{"formula": "Al1 Na1 S1 Te1", "sg": "I2₁2₁2₁, orthorhombic", "xc": "GGA-PBEsol", "electron effective mass [electron masses]": 0.24}
{"formula": "C₁₁H₂₄Cl₆Ga₂Te₂", "sg": "P1̄, triclinic", "xc": "HSE06+D3", "electron effective mass [electron masses]": 2.15}
{"formula": "ordered Rb₀.₅Na₀.₅BiTi₂O₆", "sg": "Amm2, orthorhombic", "xc": "GGA-PBEsol", "remark": "doubtful: two programs disagree under PBEsol", "electron effective mass [electron masses]": 0.95}
{"formula": "monoclinic CdSiO₃", "case": "uniaxial strain ∥ [010]: +2%", "xc": "GGA-PBEsol", "electron effective mass [electron masses]": 0.37}
{"formula": "In2 Pb1 Te4", "sg": "I422, tetragonal", "xc": "GGA-PBEsol", "electron effective mass [electron masses]": 0.13}
{"formula": "Al2 F8 Hf1", "sg": "C2/m, monoclinic", "case": "-2% equibiaxial strain in (010)", "xc": "GGA-PBEsol", "remark": "doubtful", "electron effective mass [electron masses]": 4.26}
{"formula": "ordered In₀.₃₇₅Ga₀.₆₂₅Se₀.₆₂₅S₀.₃₇₅", "sg": "P3m1, trigonal", "case": "+1.5% equibiaxial strain in (0001)", "xc": "r2SCAN+D3(BJ)", "electron effective mass [electron masses]": 0.15}
{"formula": "I6 In2 Na1 Y1", "sg": "R3, rhombohedral", "xc": "HSE", "electron effective mass [electron masses]": 1.39}